- wurtzite ZnO with Li on 25% of the cation sites and Sc on 25% of the cation sites, stress-free, one quasi-random Zn24Li12Sc12O48 cell, single domain: r2SCAN+rVV10 clamped-ion contribution to the piezoelectric constant e33 -0.23 C/m2, internal-strain part of the piezoelectric stress constant e33 3.60 C/m2, clamped-ion elastic stiffness constant c33 240 GPa